According to HISS, monoclinic In2Al3N5 (100) [C2] (7.3 Å film) has a calculated VBM–CBM gap of 1.9 eV.